Computed values

Sn3GeO4 (Cm)
functional: rVV10
formation energy: -1.28 eV per atom

monoclinic Hg$_2$SeTe (#12)
functional: rev-vdW-DF2
formation energy: 0.01 eV per atom